First-principles data

compound & system & method & remark & result \\
\hline
amorphous InGaZnO4 & In atom (neighbours O at 2.08, 2.14, 2.21, 2.26 and 2.28 Å; H at 1.89 Å; nearest metal Zn at 3.02 Å; 1.89 Å from the defect) at an O vacancy holding two H (charge 0; as two H on metals; the missing O was bonded to 3 In and 1 Zn; nearest metals Zn at 1.9 Å, In at 2.2 Å, In at 2.2 Å, In at 2.3 Å and Zn at 3.0 Å) & LAK ΔSCF on r2SCAN geometries & not checked against measurements; a learned potential made the glass & ΔBE(In 3d) relative to the In mean in the defect-free film -0.07 eV \\
amorphous indium-gallium oxide (3:1 In:Ga) & In atom (with a share of the trapped electrons; neighbours O at 2.11, 2.15 and 2.17 Å; nearest metal In at 2.71 Å; 2.01 Å from the defect) at an O vacancy holding one H (charge -1; as H on metal; the missing O was bonded to 2 In and 1 Ga; nearest metals In at 2.0 Å, In at 2.0 Å, In at 3.4 Å, In at 3.4 Å and In at 3.5 Å) & r2SCAN ΔSCF & not checked against measurements; a learned potential made the glass; metals trap two of the electrons, and in HSE06 such forms are almost never as stable as charge +1; without the cell's charged background, about 0.2 eV higher per unit of positive charge & ΔBE(In 3d) relative to the In mean in the defect-free film -0.13 eV \\
amorphous In$_3$GaZn$_2$O$_8$ with an amorphous Al$_2$O$_3$ overlayer & In atom (bonded to 5 O at 2.06 to 2.27 Å; 3.3 Å from the defect's centre; 6.6 Å into the amorphous In3GaZn2O8 from the interface) at an O vacancy with added 2 H (charge +2; 6.0 Å into the amorphous In3GaZn2O8 from the interface) in a stack & HSE06 ΔSCF & atoms' shifts narrowly missed their lab check; one small model of the interface; includes a wider rearrangement of the stack; the passivant doesn't stay bonded at the defect & indium 3d binding energy minus its average over the interior of the amorphous In$_3$GaZn$_2$O$_8$ lacking the defect 0.89 eV \\
amorphous In2O3 & In atom (with a share of the trapped electrons; neighbours O at 2.07, 2.12, 2.20, 2.39 and 2.51 Å; nearest metal In at 2.87 Å; 1.84 Å from the defect) at an O vacancy (charge 0; the missing O was bonded to 4 In; nearest metals In at 1.6 Å, In at 1.8 Å, In at 2.2 Å, In at 2.5 Å and In at 3.6 Å) & r2SCAN ΔSCF & not checked against measurements; a learned potential made the glass & ΔBE(In 3d) relative to the In mean in the defect-free film -0.24 eV \\